Relaxed structures from a DFT study of interstitial Pd at the perfect 60° dislocation in Si (Fd-3m)

They can include metastable forms and reference structures, such as a clean host or a free molecule. Learned potentials proposed many of the starting structures, and made any amorphous part.

The defect in the dipole's cell (PdSi576, charge -2), relaxed in r2SCAN:
577
Lattice="18.2425 -18.9558 -1.0481 21.6862 18.9558 0.6063 0 0 15.3992" pbc="T T T"
Si 23.829 -0.399 -0.191
Si 25.974 0.445 -0.2
Si 17.619 -2.763 -0.065
Si 19.854 -16.201 0.006
Si 22.127 -15.393 0.018
Si 20.048 -6.723 0.047
Si 22.258 -5.924 0.046
Si 15.47 -3.6 0.002
Si 22.086 -3.56 -0.031
Si 24.287 -2.739 -0.008
Si 15.518 -15.442 0.062
Si 15.661 -13.091 0.131
Si 22.293 -13.028 0.067
Si 17.864 -12.253 0.084
Si 24.56 -12.263 0.107
Si 17.9 -9.895 0.102
Si 24.602 -9.872 0.104
Si 20.108 -9.085 0.078
Si 13.498 -6.839 0.141
Si 26.842 -6.651 0.118
Si 15.639 -5.954 0.082
Si 29.085 -3.326 0.135
Si 11.287 -3.181 0.138
Si 13.547 -9.157 0.17
Si 26.854 -9.073 0.163
Si 29.094 -5.77 0.191
Si 11.346 -9.888 0.338
Si 31.543 -2.643 0.348
Si 10.883 -0.932 0.323
Si 9.121 -6.143 0.477
Si 38.82 -0.435 0.512
Si 32.267 -0.341 0.453
Si 34.538 0.388 0.514
Si 6.904 -6.782 0.599
Si 9.13 -3.855 0.584
Si 34.985 2.722 0.725
Si 4.968 -2.738 0.751
Si 30.818 3.834 0.891
Si 33.042 6.76 0.875
Si 5.424 -0.403 0.963
Si 7.698 0.317 1.03
Si 1.154 0.418 0.971
Si 30.824 6.122 0.996
Si 29.079 0.882 1.135
Si 8.404 2.624 1.128
Si 28.598 9.866 1.135
Si 28.665 3.135 1.316
Si 10.841 3.292 1.336
Si 10.846 5.746 1.291
Si 26.45 6.806 1.325
Si 13.088 9.06 1.311
Si 26.4 9.128 1.299
Si 24.288 13.071 1.344
Si 17.677 5.909 1.429
Si 24.303 5.934 1.389
Si 13.095 6.635 1.355
Si 19.889 6.706 1.427
Si 19.833 9.068 1.397
Si 15.342 9.855 1.373
Si 22.044 9.876 1.372
Si 15.39 12.246 1.374
Si 22.084 12.235 1.391
Si 17.66 13.012 1.412
Si 24.436 15.424 1.414
Si 15.622 2.723 1.49
Si 22.316 2.747 1.536
Si 17.831 3.544 1.51
Si 24.468 3.582 1.467
Si 17.847 15.376 1.473
Si 20.117 16.185 1.479
Si 13.969 -0.46 1.669
Si 20.54 -0.412 1.721
Si 27.2 -0.302 1.742
Si 16.109 0.386 1.657
Si 22.719 0.406 1.727
Si 18.787 -15.398 1.942
Si 18.744 -3.57 1.879
Si 25.541 -3.498 1.937
Si 14.366 -2.811 1.921
Si 20.926 -2.761 1.869
Si 16.558 -16.249 1.966
Si 18.953 -13.04 1.998
Si 21.187 -12.232 1.993
Si 21.23 -9.867 2.002
Si 16.802 -9.103 2.032
Si 23.466 -9.076 2.019
Si 16.737 -6.749 2.008
Si 23.422 -6.698 1.982
Si 18.92 -5.93 1.963
Si 25.656 -5.882 2.019
Si 12.353 -3.91 2.042
Si 27.787 -2.618 1.997
Si 14.596 -12.273 2.063
Si 14.619 -9.934 2.091
Si 27.979 -9.921 2.107
Si 30.231 -6.629 2.137
Si 12.431 -6.193 2.118
Si 32.516 -5.888 2.244
Si 10.24 -9.167 2.301
Si 32.641 -3.504 2.283
Si 34.985 -2.771 2.347
Si 31.198 0.698 2.266
Si 10.225 -6.866 2.362
Si 35.53 -0.448 2.434
Si 5.855 -5.957 2.548
Si 8.11 -2.947 2.544
Si 37.79 0.374 2.453
Si 5.92 -3.628 2.644
Si 33.985 3.6 2.667
Si 10.836 -0.9 2.769
Si 31.776 2.926 2.757
Si 34.074 5.932 2.771
Si 2.194 -0.396 2.896
Si 4.472 0.417 2.934
Si 8.558 -0.663 2.951
Si 4.97 2.748 2.99
Si 29.728 6.823 2.971
Si 29.7 9.128 3.031
Si 7.307 3.473 3.056
Si 7.431 5.862 3.089
Si 27.565 6.033 3.231
Si 9.714 6.603 3.193
Si 11.964 9.899 3.219
Si 25.309 9.932 3.219
Si 12.148 2.624 3.317
Si 14.286 5.874 3.301
Si 16.52 6.686 3.342
Si 23.195 6.726 3.313
Si 16.479 9.064 3.307
Si 23.135 9.081 3.289
Si 18.716 9.852 3.323
Si 18.765 12.218 3.334
Si 25.334 12.262 3.254
Si 21.001 13.025 3.328
Si 25.571 2.794 3.408
Si 14.394 3.491 3.379
Si 21.179 3.557 3.441
Si 27.668 3.704 3.353
Si 21.01 5.915 3.358
Si 21.182 15.383 3.392
Si 23.416 16.226 3.371
Si 12.682 0.303 3.495
Si 18.995 2.747 3.456
Si 17.218 -0.424 3.624
Si 19.383 0.4 3.616
Si 23.934 -0.391 3.673
Si 26.105 0.486 3.672
Si 15.477 -3.605 3.847
Si 22.105 -3.553 3.809
Si 17.621 -2.769 3.791
Si 24.322 -2.74 3.831
Si 19.853 -16.198 3.855
Si 15.5 -15.443 3.897
Si 22.124 -15.384 3.866
Si 22.292 -13.022 3.916
Si 17.861 -12.255 3.931
Si 20.109 -9.084 3.925
Si 20.051 -6.719 3.892
Si 15.637 -5.961 3.937
Si 22.263 -5.92 3.892
Si 11.21 -3.001 3.852
Si 15.654 -13.088 3.968
Si 24.559 -12.258 3.954
Si 17.899 -9.895 3.95
Si 24.603 -9.868 3.952
Si 13.55 -9.19 4.049
Si 26.855 -9.071 4.012
Si 13.51 -6.879 4.045
Si 26.843 -6.648 3.966
Si 29.092 -5.764 4.03
Si 29.086 -3.314 3.978
Si 11.343 -9.913 4.193
Si 31.511 -2.647 4.191
Si 32.086 -0.316 4.209
Si 9.13 -6.096 4.315
Si 34.431 0.396 4.32
Si 6.914 -6.754 4.441
Si 9.122 -3.796 4.408
Si 38.824 -0.444 4.363
Si 4.996 -2.74 4.619
Si 34.957 2.72 4.557
Si 33.031 6.733 4.733
Si 1.137 0.425 4.813
Si 30.823 3.774 4.766
Si 5.528 -0.416 4.854
Si 30.815 6.075 4.858
Si 7.871 0.295 4.969
Si 8.437 2.629 4.989
Si 28.601 9.891 4.979
Si 10.851 5.748 5.146
Si 26.437 6.848 5.122
Si 26.396 9.161 5.12
Si 10.856 3.298 5.195
Si 24.304 5.941 5.232
Si 13.098 6.634 5.208
Si 13.089 9.056 5.164
Si 19.834 9.066 5.249
Si 15.34 9.854 5.224
Si 22.045 9.875 5.223
Si 15.387 12.244 5.225
Si 22.086 12.235 5.244
Si 24.295 13.065 5.205
Si 15.611 2.723 5.338
Si 28.736 2.97 5.315
Si 24.458 3.586 5.32
Si 17.674 5.905 5.281
Si 19.888 6.703 5.28
Si 17.655 13.007 5.261
Si 17.827 15.368 5.313
Si 24.456 15.421 5.279
Si 20.101 16.18 5.322
Si 22.309 2.753 5.377
Si 17.827 3.538 5.361
Si 13.836 -0.504 5.491
Si 20.551 -0.413 5.549
Si 16.004 0.375 5.492
Si 22.717 0.41 5.54
Si 18.751 -3.573 5.726
Si 20.931 -2.762 5.708
Si 27.26 -0.319 5.673
Si 16.543 -16.245 5.806
Si 18.779 -15.402 5.789
Si 18.949 -13.043 5.847
Si 21.184 -12.235 5.843
Si 23.419 -6.702 5.832
Si 18.928 -5.931 5.813
Si 12.281 -3.742 5.806
Si 25.538 -3.506 5.789
Si 14.367 -2.814 5.759
Si 14.614 -12.286 5.919
Si 21.227 -9.869 5.852
Si 16.808 -9.101 5.883
Si 23.464 -9.08 5.869
Si 16.745 -6.746 5.858
Si 12.383 -6.068 5.934
Si 25.653 -5.888 5.87
Si 27.787 -2.64 5.851
Si 14.637 -9.959 5.951
Si 27.98 -9.915 5.957
Si 30.229 -6.615 5.984
Si 10.243 -9.149 6.141
Si 32.513 -5.875 6.091
Si 32.638 -3.487 6.129
Si 10.216 -6.845 6.201
Si 34.981 -2.765 6.191
Si 35.487 -0.434 6.243
Si 31.393 0.646 6.224
Si 37.768 0.377 6.281
Si 5.872 -5.954 6.404
Si 8.172 -2.948 6.419
Si 29.113 0.871 6.408
Si 5.965 -3.62 6.509
Si 34.029 3.608 6.53
Si 31.838 2.929 6.629
Si 34.092 5.937 6.625
Si 2.175 -0.393 6.721
Si 4.432 0.43 6.74
Si 4.97 2.755 6.83
Si 29.719 6.844 6.81
Si 8.76 -0.722 6.91
Si 7.308 3.489 6.895
Si 7.431 5.873 6.934
Si 29.703 9.146 6.871
Si 9.714 6.61 7.042
Si 27.591 3.881 7.125
Si 27.514 6.165 7.052
Si 23.141 9.083 7.14
Si 11.964 9.907 7.068
Si 25.326 9.909 7.079
Si 25.352 12.249 7.11
Si 12.151 2.592 7.176
Si 25.57 2.794 7.247
Si 14.391 3.481 7.233
Si 14.283 5.866 7.155
Si 21.018 5.912 7.208
Si 16.516 6.683 7.193
Si 23.203 6.73 7.162
Si 16.475 9.063 7.158
Si 18.712 9.851 7.173
Si 18.76 12.216 7.184
Si 20.994 13.022 7.177
Si 21.166 15.38 7.234
Si 23.396 16.23 7.208
Si 18.998 2.746 7.306
Si 21.184 3.552 7.293
Si 17.216 -0.421 7.439
Si 12.746 0.276 7.421
Si 19.393 0.398 7.445
Si 23.824 -0.399 7.507
Si 25.966 0.445 7.496
Si 17.618 -2.763 7.632
Si 19.854 -16.201 7.702
Si 22.128 -15.392 7.715
Si 20.049 -6.723 7.745
Si 22.259 -5.924 7.743
Si 15.469 -3.601 7.701
Si 22.088 -3.56 7.653
Si 24.29 -2.739 7.666
Si 15.518 -15.443 7.76
Si 15.661 -13.091 7.829
Si 22.293 -13.028 7.765
Si 17.864 -12.253 7.783
Si 24.56 -12.262 7.806
Si 17.9 -9.895 7.801
Si 24.603 -9.87 7.804
Si 20.109 -9.085 7.776
Si 13.497 -6.839 7.84
Si 26.844 -6.647 7.817
Si 15.639 -5.954 7.781
Si 29.086 -3.305 7.834
Si 11.287 -3.181 7.839
Si 13.546 -9.157 7.869
Si 26.855 -9.071 7.863
Si 29.094 -5.757 7.883
Si 11.346 -9.888 8.036
Si 10.883 -0.932 8.024
Si 31.53 -2.63 8.052
Si 32.256 -0.33 8.145
Si 9.121 -6.142 8.178
Si 38.821 -0.437 8.201
Si 34.535 0.387 8.213
Si 6.905 -6.782 8.299
Si 9.131 -3.855 8.284
Si 34.985 2.721 8.422
Si 4.969 -2.738 8.45
Si 30.816 3.834 8.59
Si 33.04 6.76 8.574
Si 5.425 -0.403 8.662
Si 7.699 0.317 8.73
Si 1.155 0.417 8.664
Si 30.823 6.121 8.695
Si 8.405 2.624 8.828
Si 28.598 9.866 8.836
Si 29.069 0.895 8.862
Si 28.66 3.146 9.027
Si 10.841 3.292 9.037
Si 10.846 5.746 8.992
Si 26.446 6.813 9.029
Si 13.087 9.06 9.012
Si 26.398 9.133 9.002
Si 24.289 13.07 9.043
Si 17.678 5.908 9.128
Si 24.301 5.937 9.088
Si 13.095 6.635 9.056
Si 19.89 6.706 9.126
Si 19.834 9.068 9.096
Si 15.339 9.862 9.074
Si 22.044 9.876 9.071
Si 22.084 12.235 9.09
Si 15.384 12.256 9.076
Si 17.655 13.014 9.11
Si 24.437 15.423 9.112
Si 15.623 2.723 9.19
Si 22.314 2.747 9.234
Si 17.831 3.543 9.209
Si 24.464 3.585 9.164
Si 17.826 15.378 9.163
Si 20.104 16.184 9.172
Si 13.97 -0.46 9.368
Si 20.534 -0.414 9.417
Si 27.183 -0.295 9.444
Si 16.11 0.385 9.357
Si 22.71 0.405 9.422
Si 18.791 -15.398 9.639
Si 18.747 -3.57 9.573
Si 25.501 -3.503 9.617
Si 14.368 -2.812 9.621
Si 20.929 -2.762 9.56
Si 16.564 -16.247 9.662
Si 18.955 -13.04 9.696
Si 21.187 -12.233 9.691
Si 21.23 -9.868 9.701
Si 16.803 -9.102 9.731
Si 23.464 -9.077 9.718
Si 16.737 -6.748 9.707
Si 23.419 -6.7 9.681
Si 18.92 -5.929 9.662
Si 25.65 -5.883 9.716
Si 12.355 -3.91 9.742
Si 27.724 -2.622 9.662
Si 14.598 -12.271 9.762
Si 14.62 -9.933 9.79
Si 27.979 -9.917 9.807
Si 30.23 -6.617 9.834
Si 12.432 -6.193 9.818
Si 32.511 -5.872 9.949
Si 10.241 -9.168 10.001
Si 32.628 -3.481 9.987
Si 34.982 -2.765 10.048
Si 31.207 0.701 9.976
Si 10.225 -6.866 10.062
Si 35.55 -0.444 10.124
Si 37.805 0.374 10.144
Si 5.855 -5.957 10.248
Si 8.11 -2.947 10.244
Si 5.92 -3.627 10.344
Si 33.992 3.603 10.365
Si 10.837 -0.899 10.47
Si 31.783 2.931 10.452
Si 34.076 5.935 10.468
Si 2.192 -0.396 10.592
Si 4.471 0.417 10.631
Si 8.558 -0.663 10.651
Si 4.969 2.749 10.689
Si 29.728 6.822 10.671
Si 29.7 9.126 10.731
Si 7.307 3.474 10.755
Si 7.431 5.863 10.788
Si 27.561 6.041 10.935
Si 9.714 6.605 10.893
Si 11.963 9.906 10.918
Si 25.308 9.936 10.921
Si 12.148 2.624 11.017
Si 14.286 5.874 11.002
Si 16.52 6.687 11.041
Si 23.194 6.727 11.013
Si 16.479 9.066 11.006
Si 23.135 9.082 10.99
Si 18.716 9.853 11.021
Si 18.764 12.22 11.032
Si 25.334 12.264 10.954
Si 21 13.026 11.026
Si 25.564 2.8 11.106
Si 14.395 3.491 11.079
Si 21.178 3.557 11.14
Si 27.659 3.713 11.054
Si 21.01 5.914 11.057
Si 21.177 15.384 11.085
Si 23.413 16.226 11.066
Si 12.683 0.303 11.195
Si 18.995 2.746 11.156
Si 17.219 -0.425 11.325
Si 19.383 0.399 11.317
Si 23.914 -0.392 11.37
Si 26.077 0.489 11.362
Si 15.481 -3.605 11.546
Si 22.095 -3.554 11.507
Si 17.627 -2.769 11.49
Si 24.306 -2.74 11.527
Si 19.854 -16.198 11.555
Si 15.521 -15.426 11.596
Si 22.124 -15.384 11.566
Si 22.292 -13.022 11.615
Si 17.868 -12.249 11.63
Si 17.901 -9.891 11.649
Si 20.111 -9.082 11.625
Si 20.051 -6.719 11.592
Si 15.638 -5.961 11.637
Si 22.262 -5.921 11.592
Si 28.933 -3.327 11.644
Si 11.21 -3.001 11.552
Si 15.663 -13.076 11.667
Si 24.559 -12.257 11.654
Si 24.602 -9.867 11.652
Si 13.55 -9.19 11.749
Si 26.853 -9.067 11.711
Si 13.51 -6.879 11.744
Si 26.842 -6.641 11.667
Si 29.097 -5.757 11.733
Si 11.343 -9.914 11.892
Si 31.62 -2.583 11.942
Si 32.184 -0.27 11.909
Si 9.13 -6.097 12.015
Si 34.502 0.437 12.015
Si 6.914 -6.754 12.141
Si 9.122 -3.796 12.108
Si 38.827 -0.442 12.062
Si 4.994 -2.739 12.317
Si 34.987 2.749 12.256
Si 33.032 6.732 12.432
Si 1.139 0.425 12.512
Si 30.829 3.772 12.463
Si 5.525 -0.415 12.554
Si 30.815 6.073 12.558
Pd 29.698 -1.29 12.702
Si 7.869 0.296 12.668
Si 8.436 2.63 12.688
Si 28.601 9.891 12.679
Si 10.851 5.75 12.846
Si 26.434 6.852 12.825
Si 26.395 9.165 12.822
Si 10.856 3.299 12.895
Si 24.302 5.942 12.933
Si 13.098 6.636 12.906
Si 13.089 9.061 12.861
Si 19.833 9.067 12.948
Si 15.341 9.857 12.922
Si 22.045 9.876 12.922
Si 15.389 12.248 12.923
Si 22.086 12.237 12.943
Si 24.294 13.067 12.905
Si 15.612 2.723 13.038
Si 28.743 2.958 12.998
Si 24.454 3.587 13.021
Si 17.674 5.905 12.98
Si 19.888 6.703 12.979
Si 17.657 13.009 12.96
Si 17.833 15.371 13.01
Si 24.452 15.423 12.977
Si 20.105 16.181 13.019
Si 22.306 2.753 13.078
Si 17.828 3.538 13.06
Si 13.838 -0.505 13.191
Si 16.005 0.374 13.192
Si 22.713 0.41 13.243
Si 20.549 -0.414 13.253
Si 27.218 -0.338 13.344
Si 18.753 -3.572 13.429
Si 20.935 -2.761 13.415
Si 16.548 -16.242 13.509
Si 18.783 -15.402 13.491
Si 18.949 -13.044 13.548
Si 21.183 -12.237 13.544
Si 23.413 -6.708 13.532
Si 18.929 -5.93 13.514
Si 12.283 -3.743 13.505
Si 25.484 -3.517 13.503
Si 14.369 -2.815 13.458
Si 14.617 -12.284 13.619
Si 21.225 -9.872 13.552
Si 16.809 -9.099 13.583
Si 23.46 -9.085 13.569
Si 16.746 -6.745 13.558
Si 12.384 -6.069 13.634
Si 25.643 -5.894 13.572
Si 27.722 -2.686 13.582
Si 14.638 -9.957 13.651
Si 27.981 -9.911 13.655
Si 30.237 -6.606 13.687
Si 10.244 -9.151 13.841
Si 32.526 -5.871 13.793
Si 10.216 -6.846 13.901
Si 32.696 -3.486 13.851
Si 35.018 -2.762 13.903
Si 35.506 -0.428 13.948
Si 31.436 0.64 13.925
Si 37.78 0.379 13.986
Si 5.872 -5.953 14.103
Si 8.171 -2.947 14.118
Si 29.119 0.854 14.077
Si 5.963 -3.62 14.208
Si 34.036 3.612 14.23
Si 31.842 2.936 14.332
Si 34.094 5.94 14.326
Si 2.172 -0.392 14.423
Si 4.431 0.43 14.442
Si 4.969 2.755 14.531
Si 29.72 6.842 14.51
Si 8.758 -0.722 14.609
Si 7.307 3.49 14.595
Si 7.431 5.874 14.633
Si 29.703 9.144 14.571
Si 27.518 6.155 14.746
Si 9.715 6.613 14.741
Si 27.596 3.868 14.813
Si 23.14 9.083 14.84
Si 11.966 9.913 14.765
Si 25.325 9.911 14.781
Si 25.351 12.25 14.81
Si 12.15 2.593 14.875
Si 25.57 2.793 14.945
Si 14.391 3.481 14.932
Si 14.282 5.867 14.853
Si 21.018 5.913 14.909
Si 16.516 6.683 14.891
Si 23.203 6.73 14.863
Si 16.476 9.061 14.855
Si 18.713 9.851 14.872
Si 18.761 12.217 14.883
Si 20.996 13.023 14.877
Si 21.168 15.381 14.934
Si 23.397 16.231 14.909
Si 18.998 2.746 15.006
Si 21.184 3.553 14.994
Si 17.217 -0.42 15.141
Si 12.745 0.276 15.12
Si 19.394 0.398 15.148
